compound; symmetry; functional; result
TiSb2; I4/mcm; DFT-r2SCAN; "shear modulus 55 GPa; Young's modulus 137 GPa"
ζ-niobia; -; rev-vdW-DF2; net magnetic moment 0.00 μB per atom
CaInN; P63mc; DFT-r2SCAN; "density 5.05 g/cm³; cohesive energy 3.75 eV/atom"
Ru₃Pt(001) surface; Pmma; DFT-r2SCAN; adsorption energy of whole H2O in r2SCAN -0.30 eV
LaYCuPO₂; P6₃mc; DFT-r2SCAN; "shear modulus 64 GPa; Young's modulus 162 GPa"
lithium hexachlorohafnate (Li₂HfCl₆); R3̄; HSE06+D3; "computed least direct gap 5.56 eV; computed band gap with spin-orbit coupling 5.33 eV; density 3.47 g/cm³; energy above competing phases -26 meV/atom"
Ti₃CN₂; I4/mmm; DFT-r2SCAN; formation energy -1.65 eV per atom
Ba₂Nb₂O₅N; Cmcm; DFT-r2SCAN; "density 6.40 g/cm³; energy above competing phases 30 meV/atom; cohesive energy 6.41 eV/atom; states at Fermi level 0.19 per eV per atom"
Rb₂PuO₄; I4/mmm; DFT-r2SCAN; formation energy -2.46 eV per atom
CaB₂C₂; I4/mcm; HSEsol; net magnetic moment 0.00 μB per atom
Ba₃Sr₆Mg₆Cu₆As₄P₈; C2/m; DFT-HSE06; formation energy -1.00 eV per atom
Ba₂Sr₂O(O₂)₃; P4/mmm; DFT-HSE06; computed band gap 3.42 eV